Simulation summary

Crystal & Space group & Theory & Remark & Result \\
\hline
tetragonal Mg$_2$AgCd$_8$ & P4/mmm, no. 123 & the RPA on formation and cohesion (on r2SCAN's orbitals) & - & RPA atomization energy per atom 1.27 eV per atom; ACFDT-RPA formation energy -0.032 eV per atom \\
monoclinic Ge$_3$Se$_4$ & P2$_1$/c, no. 14 & optB86b-vdW & - & atomic volume 25 Å^3/atom \\
V$_4$AlC$_3$ MAX phase & - & the RPA on formation and cohesion (on r2SCAN's orbitals) & - & ACFDT-RPA formation energy -0.56 eV per atom \\
cubic GdNi$_4$Cd & F$\bar{4}$3m, no. 216 & r2SCAN & - & atomic volume 14 Å^3/atom \\
Li5AlCl8 & No. 65 & HSE06 & - & calculated bandgap energy 6.8 eV \\
cavoite (CaV$_3$O$_7$) & - & r2SCAN & - & bulk elastic modulus 59 GPa \\
orthorhombic BaAg$_2$Te$_2$ & Pnma, no. 62 & HSE06 & - & calculated bandgap energy 1.5 eV \\
monoclinic ordered Mg$_{0.125}$Zn$_{0.875}$O & Cm, no. 8 & r2SCAN & - & shear modulus 43 GPa; Young's modulus of elasticity 117 GPa \\
hexagonal HfMoN$_2$ & P6$_3$/mmc, no. 194 & HSE06 & - & maximum on-site magnetic moment 0.89 μ_B; μ$_{0M}$ 0.34 T \\
monoclinic Fe$_6$Ga & C2/m, no. 12 & r2SCAN & - & shear modulus 78 GPa; Young's modulus of elasticity 203 GPa \\
rhombohedral Na$_3$(BH$_4$)$_2$ & R$\bar{3}$m, no. 166 & r2SCAN & - & first-stage gravimetric H$_2$ release capacity 3.41 % \\
(111)-oriented monoclinic K$_2$NHS$_2$O$_6$ surface & C2/c, no. 15 & r2SCAN & perhaps lowered by a distortion & γ$_{surf}$ 0.2 J/m^2 \\
Hf3GaN & Cmcm & r2SCAN & - & shear modulus 104 GPa; Young's modulus of elasticity 260 GPa \\
orthorhombic Tb$_4$CdS$_2$ & Cmcm, no. 63 & r2SCAN & - & bulk elastic modulus 73 GPa \\
tetragonal LaCuNb$_2$O$_7$ & I$\bar{4}$m2, no. 119 & r2SCAN & - & atomic volume 13 Å^3/atom \\
monoclinic Ba$_3$P$_{14}$ & P2$_1$/c, no. 14 & r2SCAN+rVV10 & - & enthalpy of formation -0.6 eV per atom \\